First-principles data

Formula, Space group, System, Functional, D(E) averaged from about 0.2 eV below to about 0.2 eV above EF [states/eV per atom]
Sr2PdZnSi6, Cm, at 20 GPa, rVV10, 0.214
monoclinic platinum palladium silicide (PtPd3Si4), #6, on the lattice of PtNi3Si4, GGA-PBE, 0.227